Compound  Space group  Method  Centre of the filled O p states [eV]
AlRe<sub>2</sub>O<sub>6</sub>  P2<sub>1</sub>/c  DFT-r2SCAN  -5.85